With PET-OMat-S (machine-learned potential), we obtain for Li2Ni3As [R-3m] a heat of formation of -0.31 eV atom⁻¹.
Calculations on tetragonal Co1 In1 Pt6 [P4/mmm] with DFT (PBEsol) (remark: not the ground state) yield a heat of formation of -0.19 eV atom⁻¹.
Calculations on orthorhombic Mo1 S8 Ti2 V1 [Pmm2] with DFT-LDA (remark: doubtful: it includes the strain energy of another functional's geometry) yield a heat of formation of -1.27 eV atom⁻¹.
Calculations on tetragonal ordered Si0.5Ge0.5O2 [I-4] with SevenNet-l3i5 (machine-learned potential) yield a heat of formation of -2.20 eV atom⁻¹.